Computed values

Within B3PW91, MnTiF6 (R-3) is found to have a volume per atom of 15.9 A^3/atom. CaPd2Sn (R-3m) was studied in LDA (VWN)+SOC, where its average DOS within approximately ±0.2 eV of the Fermi level equals 0.508 states/eV per atom and its average band velocity magnitude at EF equals 6.868 10⁵ m/s. Within r²SCAN, SrCuTeF (P4/nmm) (+1.2% axial strain in the [100] direction) is found to have a volume per atom of 20.8 A^3/atom. Within HISS, SrSbAsO6 (P312) is found to have a calculated direct gap Eg,dir of 6.189 eV. TiSi3C4 (R3m) was studied in mBEEF, where its volume per atom equals 10.9 A^3/atom. TiMnRhPb (F-43m) was studied in optB88-vdW, where its minimum optical phonon frequency ω_min at the Γ point (imaginary modes negative) equals 171.9 cm-1. Within PBEsol+D3(BJ), In3GaS4Te2 (Cm) is found to have an average DOS within approximately ±0.2 eV of the Fermi level of 0.086 states/eV per atom. Within HSE06, BaPtNi (Imma) is found to have a calculated band gap of 0.00 eV.